DFT results

- BaAu (R-3m): LAK formation energy -0.73 eV per atom
- ordered Si0.25Ge0.75 (R3m), under biaxial strain of +1.5% in the (0001) plane: r2SCAN50 volume 21.9 Å³ per atom
- HfS (P63/mmc): SevenNet-0 (machine-learned potential) volume 17.0 Å³ per atom
- B7NP6 (R3), keeping the B7NAs6 lattice: DFT-PBEsol lowest optical phonon at the zone centre (negative if imaginary) 289.4 cm⁻¹, mean electronic relative permittivity 9.301, long-wavelength refractive index (mean over directions) 3.050, birefringence (extraordinary less ordinary index) 0.007
- Al4ZnAu (I41/amd): DFT (r2SCAN) density 5.825 g/cm³, mean distance to the nearest neighbour 2.567 Å, lattice constant a 5.934 Å, lattice constant c 11.99 Å, mean distance from the Au site to its 8 nearest neighbours 2.596 Å
- AuBO2 (I-42d): MACE-MPA-0 (machine-learned potential) volume 10.2 Å³ per atom
- In2Ga4Sb5P (Cm): AK13 calculated band gap 0.23 eV
- HgNaLiF6 (P312): SOGGA volume 12.8 Å³ per atom
- Al5N2PAs2 (R3m): TASK mean electron effective mass 0.23 electron masses
- Ni2Ta (Cmmm), keeping the TaRh2 lattice: DFT-PBEsol (remark: without LO-TO splitting) highest zone-center phonon frequency 153 cm⁻¹
- Ca2LiAsO (P4/mmm): DFT-PBEsol hole mass (harmonic mean over directions) 0.133 m_e, shear modulus (Hill average) 54.44 GPa, Young's modulus (Hill average) 128.8 GPa, elastic constant C11 152.0 GPa, elastic constant C12 33.74 GPa
- Ti4In3 (P6/mmm): MS0 formation energy -0.10 eV per atom
- BiSbGeO5 (Cm), [001] axis strained by +2.4%, remaining dimensions unchanged: DFT-PBEsol static dielectric constant 40.6
- InAg2 (C2/c): SevenNet-l3i5 (machine-learned potential) (remark: doubtful: it relaxed to a cell whose proportions differ from the given one's by over 8%) formation energy -0.05 eV per atom
- ZrHfCTe (P63mc): DFT-PBEsol formation energy -0.98 eV per atom
- Au6PdCa (I4/mmm): DFT-PBEsol formation energy -0.30 eV per atom